Computed values

## UVO3(AsO4)(SeO4) in P-1
r²SCAN+D4 results
volumetric mass density: 4.26 g/cm^3
energy relative to the most stable decomposition products: 71 meV/atom

## Al2TaS6 in P-31m
r²SCAN+D4 results
total magnetic moment per atom: 0.00 μB per atom

## KTaN2 in I-42d, He_i
DFT (r2SCAN) results
interstitial helium binding energy: -0.63 eV
lattice volume expansion due to a single helium interstitial: 3.1 Å3
change in total magnetization of the cell upon insertion of one He atom: 0.00 μ_B

## ScAl3N4 (11-1) in Cm
r²SCAN+rVV10 results
γ_surf: 2.10 J/m²

## B2 NiAl in Pm-3m
r²SCAN, from the Fermi surface results
⟨ωp⟩: 7.34 eV

## CoAlGeO5 (1-20) in P-1, spin-unpolarized
DFT (r2SCAN) results
γ_surf: 1.74 J/m²

## CsLi2NdAs2 (0001) in P-3m1
band alignment in G0W0 (on r²SCAN's bands) results
remark: 4f levels left out
G₀W₀ ionisation potential (IP): 1.86 eV
E_vac − E_CBM (G0W0, most stable face): 0.20 eV

## Cs3Ga3Te2S4 in C2/c
r²SCAN+rVV10 results
ΔEf: -1.11 eV per atom

## CsRbZn8Sb2Te6O32 in P-1
DFT (r2SCAN) results
ΔEf: -1.37 eV per atom

## Co2HfSi in P63/mmc
DFT (r2SCAN) results
ΔEf: -0.60 eV per atom

## Zr5Ge2Si in I4/mcm
DFT (r2SCAN) results
mean atomic volume: 19.4 Å^3/atom

## ZrPdAu (001) in Pnma
the study of adsorption in HSE06+D4 (starting from r²SCAN's structures) results
E_ads(H) from HSE06+D4: -0.72 eV
HSE06-D4 adsorption energy of OH: -1.24 eV
hydrogen adsorption energy minus OH adsorption energy from HSE06 with the D4 dispersion correction: 0.53 eV